Calculated properties

PBEsol+D3(BJ) predicts that CsKI₂O₆ in Pm, No. 6 (remark: doubtful: it includes the strain energy of another functional's geometry) has an energy of formation of -1.10 eV/atom.
r2SCAN gives Ag₆Al in C2/m, No. 12 an energy of formation of -0.02 eV/atom.
HSE06 predicts that Rb6Na2Au4BiSb3 in Cm has an energy of formation of -0.48 eV/atom.
r²SCAN+D3(BJ) gives a 2D form of V₂Te₃ in C2/m, No. 12 (1-layer slab) an energy of formation of -0.27 eV/atom.
SCAN+rVV10 predicts that K2In2IBr5 in P1 (remark: doubtful: it includes the strain energy of another functional's geometry) has an energy of formation of -1.41 eV/atom.
TM predicts that ZrTa2NbN4 in P4mm (remark: doubtful: it includes the strain energy of another functional's geometry) has an energy of formation of -1.23 eV/atom.
PET-OMAD-S (machine-learned potential) gives Be₂Mg₄TeSe₂S₃ in Cm, No. 8 an energy of formation of -0.99 eV/atom.
r²SCAN+D3(BJ)+SOC predicts that ZrTaW₂C₄ in P2₁/m, No. 11 (remark: doubtful: it includes the strain energy of another functional's geometry) has an energy of formation of -0.39 eV/atom.
r²SCAN+D3(BJ) gives a 2D form of Hf₃S₄Se₂ in P31m, No. 157 (1-layer slab) an energy of formation of -1.70 eV/atom.
rev-vdW-DF2 gives Pt₂AgIrCu₄Al₁₂ in Cm, No. 8 (remark: doubtful: it includes the strain energy of another functional's geometry) an energy of formation of -0.45 eV/atom.
SevenNet-0+D3(BJ) (machine-learned potential) gives YHBrI in P-3m1, No. 164 an energy of formation of -1.64 eV/atom.
PET-OMat-S (machine-learned potential) gives NbFeP in Pnma an energy of formation of -0.86 eV/atom.
PBEsol+D3(BJ) gives KLiCu₂Br₄ in I222, No. 23 (remark: doubtful: it includes the strain energy of another functional's geometry) an energy of formation of -1.04 eV/atom.
r²SCAN+SOC predicts that Nb₃VN₄ in P3m1, No. 156 (remark: doubtful: it includes the strain energy of another functional's geometry) has an energy of formation of -0.92 eV/atom.
PET-OMat-S (machine-learned potential) predicts that Hf2Zr3C2N3 in I4/mmm has an energy of formation of -1.53 eV/atom.
rev-vdW-DF2 predicts that Ge₄Zn₂O₄BrCl₃ in P1, No. 1 has an energy of formation of -1.25 eV/atom.
SevenNet-l3i5 (machine-learned potential) gives Cu₄Zn₅ in I4/mmm, No. 139 (remark: doubtful: it relaxed to a cell whose proportions differ from the given one's by over 8%) an energy of formation of -0.11 eV/atom.
PBEsol gives orthorhombic strontium digermanide an energy of formation of -0.52 eV/atom.
optB88-vdW gives orthorhombic PZO (remark: doubtful: it includes the strain energy of another functional's geometry) an energy of formation of -2.82 eV/atom.
LDA gives CoCuSn2 in P-3m1 (remark: doubtful: it includes the strain energy of another functional's geometry) an energy of formation of 0.01 eV/atom.
optB86b-vdW predicts that Sn4Ge6S2Te5Se3 in Pm has an energy of formation of -0.29 eV/atom.
PET-MAD-S 1.6 (machine-learned potential) predicts that Ga₂S₅ in I4/m, No. 87 has an energy of formation of -0.45 eV/atom.
r2SCAN predicts that AgAu₃GeSb₃ in Pm-3m, No. 221 has an energy of formation of 0.09 eV/atom.
MACE-MPA-0 (machine-learned potential) predicts that BiS₂ (bismuth disulfide) in C2/m, No. 12 (remark: doubtful: it includes the strain energy of another functional's geometry) has an energy of formation of -0.26 eV/atom.
SevenNet-l3i5+D3(BJ) (machine-learned potential) gives LuScO₃ (lutetium scandate) in P6₃/mmc, No. 194 an energy of formation of -3.65 eV/atom.
Experiment gives CaV2O6 (C2/m) a formation enthalpy of -2329.3 kJ/mol (single crystal, 298 K). WC predicts that CaV₂O₆ (calcium metavanadate) in C2/c, No. 15 (remark: doubtful: it includes the strain energy of another functional's geometry) has an energy of formation of -2.70 eV/atom.
MACE-MPA-0 (machine-learned potential) gives BaSr₂RuSb₂O₆ in P3m1, No. 156 an energy of formation of -1.74 eV/atom.
LDA gives SrCa₂As₂P in Amm2, No. 38 (remark: doubtful: it includes the strain energy of another functional's geometry) an energy of formation of -1.17 eV/atom.
SevenNet-l3i5+D3(BJ) (machine-learned potential) gives Zr₂TiO₆ in P4₂/mnm, No. 136 an energy of formation of -3.23 eV/atom.
HSE06 gives Rb₂HgGeSe₄ in I-42m, No. 121 (remark: doubtful: it includes the strain energy of another functional's geometry) an energy of formation of -0.79 eV/atom.
vdW-DF-cx gives BaInBi₄ in F-43m, No. 216 an energy of formation of -0.32 eV/atom.
LDA predicts that Fe₂Rh₄Pt₃ in C2/m, No. 12 (remark: not the ground state; doubtful: it includes the strain energy of another functional's geometry) has an energy of formation of -0.04 eV/atom.